{"compound": "CsZnCrF6", "space_group": "Imma", "method": "PBE+U", "calculated Eg sampled on the k-grid (possibly larger than the full-zone gap, set to 0 when less than 0.1 eV) [eV]": 3.16}
{"compound": "TlMnBO3", "space_group": "P63/mmc", "method": "PBE+U", "calculated Eg sampled on the k-grid (possibly larger than the full-zone gap, set to 0 when less than 0.1 eV) [eV]": 2.41}
{"compound": "Co5AlSi2", "space_group": "Pbam", "method": "PBE", "calculated Eg sampled on the k-grid (possibly larger than the full-zone gap, set to 0 when less than 0.1 eV) [eV]": 0.00}
{"compound": "Ho3Ru6Co2B6", "space_group": "Fmmm", "method": "PBE", "remark": "4f levels left out", "calculated Eg sampled on the k-grid (possibly larger than the full-zone gap, set to 0 when less than 0.1 eV) [eV]": 0.00}
{"compound": "Mg6Fe16P7", "space_group": "Fm-3m", "method": "PBE", "calculated Eg sampled on the k-grid (possibly larger than the full-zone gap, set to 0 when less than 0.1 eV) [eV]": 0.00}
{"compound": "Li5Cr4FeO10", "space_group": "R-3m", "method": "PBE+U", "calculated Eg sampled on the k-grid (possibly larger than the full-zone gap, set to 0 when less than 0.1 eV) [eV]": 1.68}
{"compound": "Co2Ni2Nb2O9", "space_group": "P-3c1", "method": "PBE+U", "calculated Eg sampled on the k-grid (possibly larger than the full-zone gap, set to 0 when less than 0.1 eV) [eV]": 2.39}
{"compound": "Li6MnNi2O6", "space_group": "C2/c", "method": "PBE+U", "calculated Eg sampled on the k-grid (possibly larger than the full-zone gap, set to 0 when less than 0.1 eV) [eV]": 2.35}
{"compound": "CaFe2Nb2O9", "space_group": "Cmc21", "method": "PBE+U", "calculated Eg sampled on the k-grid (possibly larger than the full-zone gap, set to 0 when less than 0.1 eV) [eV]": 2.53}
{"compound": "Eu2Zn5Sb", "space_group": "Cmcm", "method": "PBE+U", "calculated Eg sampled on the k-grid (possibly larger than the full-zone gap, set to 0 when less than 0.1 eV) [eV]": 0.00}
{"compound": "Ca2MnCr3O9", "space_group": "P21/m", "method": "r2SCAN", "calculated Eg sampled on the k-grid (possibly larger than the full-zone gap, set to 0 when less than 0.1 eV) [eV]": 0.00}
{"compound": "Cs2Mn3GeF12", "space_group": "R-3m", "method": "PBE+U", "calculated Eg sampled on the k-grid (possibly larger than the full-zone gap, set to 0 when less than 0.1 eV) [eV]": 2.37}
{"compound": "Ti6Mn6B", "space_group": "Fd-3m", "method": "PBE", "calculated Eg sampled on the k-grid (possibly larger than the full-zone gap, set to 0 when less than 0.1 eV) [eV]": 0.00}
{"compound": "EuRu2C2", "space_group": "Fddd", "method": "PBE+U", "calculated Eg sampled on the k-grid (possibly larger than the full-zone gap, set to 0 when less than 0.1 eV) [eV]": 0.00}
{"compound": "GeMnAlO4", "space_group": "Pnma", "method": "PBE+U", "calculated Eg sampled on the k-grid (possibly larger than the full-zone gap, set to 0 when less than 0.1 eV) [eV]": 0.26}
{"compound": "EuPdSi", "space_group": "P213", "method": "PBE+U", "calculated Eg sampled on the k-grid (possibly larger than the full-zone gap, set to 0 when less than 0.1 eV) [eV]": 0.00}